crystal; space group; functional; result
Fr2PbO3; Cmcm, no. 63; r2SCAN meta-GGA; splitting of the top two valence bands 0.00 eV
Rb3LiTc2O8; P-3m1; r2SCAN meta-GGA; average volume per atom 17.2 Å^3/atom
La8PtZn2; C2/m, no. 12; r2SCAN meta-GGA; "⟨q_Bader⟩(La) 0.69 e; ⟨q_Bader⟩(Pt) -2.30 e; ⟨q_Bader⟩(Zn) -1.60 e"
YFePoO6; P-31c, no. 163; r2SCAN+U shifted to the HSE06 gap; "long-wavelength index of refraction 2.10; ion-clamped dielectric constant 4.41; real refractive index (589 nm) 2.19; zero-frequency electronic birefringence Δn(0) 0.117; birefringence Δn at 589 nm 0.135; Abbe no. 14"